Simulation summary

crystal	space group	system	theory	result
ordered K₀.₅Rb₀.₅GaTe₂	I422	-	DFT (LDA)	enthalpy of formation -0.7 eV atom⁻¹
NbS₂IBr	P1̄	-	rev-vdW-DF2	volume per atom 27 Å^3/atom
InGa2AlAs4	Pmm2	+2.4% biaxial strain in the (100) plane	M08-HX	calculated direct band gap 3.314 eV
ScTiAg₄	P4/mmm	-	DFT-HSE06	volume per atom 18 Å^3/atom